Calculated properties

Cl6SnZr (R-3) was studied in HSE06 hybrid DFT, where its calculated band gap Eg equals 3.1 eV.
CeNiGa2 (Cmmm) was studied in r2SCAN meta-GGA, where its largest atomic magnetic moment equals 0.86 μB and its absolute DOS spin polarization at EF equals 30 %.
AuCl2Rb (I4/mcm) was studied in r2SCAN+rVV10, where its mass density equals 5.10 g/cm³ and its cohesive energy equals 3.14 eV per atom.
InRbSe6Sn2 (P1) was studied in r2SCAN meta-GGA, where its E_f equals -0.7 eV per atom.
Within r2SCAN meta-GGA, RbBi2F7 (P1) is found to have an average volume per atom of 18 A^3/atom.
Within HSE06 hybrid DFT, CF2O3Tl4 (Cm) is found to have a calculated band gap Eg of 3.0 eV.
Hg2Li3O12Re3 (I-4m2) was studied in r2SCAN meta-GGA, where its average volume per atom equals 23 A^3/atom.
Within r2SCAN+U, Li5O30Te7V3 (P1) (remark: the magnetic order is undecided) is found to have a net magnetic moment μ of 0.0 Bohr magnetons per atom.